According to r2SCAN, Cr2Ru3Sn (P4/mmm) (on the lattice of Cr2Ru3Al) has a magnetization M of 0.69 μB/atom. According to HSE06, Ni2V2O7 (C2/c) (remark: not the ground state) has a magnetization M of 0.36 μB/atom. According to r2SCAN, ScMnCl5 (C2/c) (spins up-down-up-down) has a magnetization M of 0.00 μB/atom. According to r2SCAN, pyrolusite (MnO₂) (+1.5% biaxial strain in (001), no Poisson relaxation) has a magnetization M of 0.00 μB/atom. According to r2SCAN-L, Mn₃Ge (I4/mmm) has a magnetization M of 0.24 μB/atom. Experiment gives it a saturation moment per atom of 0.23 μB (D0_22, 298 K, composition Mn3.4Ge). According to WC, SmAg2Ge2 (I4/mmm) has a magnetization M of 1.14 μB/atom. At the r2SCAN level, Ru₃CoNiCu₅ (P4mm) (under 8 GPa) shows a magnetization M of 0.64 μB/atom. At the TASK level, TiCr₂S₆ (C2/m) (-0.75% axial strain in the [010] direction) shows a magnetization M of 0.48 μB/atom. At the PBEsol level, BaMo₂O₄ (I4₁/amd) shows a magnetization M of 0.00 μB/atom. According to PBEsol, Ni₃Cd (I4/mmm) (FM ordering) has a magnetization M of 0.22 μB/atom. According to HSE06, AgMnAuAsTe₄ (I-4) has a magnetization M of 0.50 μB/atom. At the PBEsol level, Sn₂Cr₃S₈ (C2/m) (cell parameters taken from Sn₂Cr₃Se₈) shows a magnetization M of 0.59 μB/atom. According to rVV10, NiCo₂Ir₂ZnGa₂ (P4mm) has a magnetization M of 0.31 μB/atom. According to r2SCAN, Ti3SnO (Pm-3m) has a magnetization M of 0.68 μB/atom. At the r2SCAN level, Ba₂LaIrO₆ (C2/m) (biaxially strained by +0.5% in the (001) plane) shows a magnetization M of 0.20 μB/atom. At the rev-vdW-DF2 level, HfMoSn₂Se₈ (C2/m) shows a magnetization M of 0.05 μB/atom.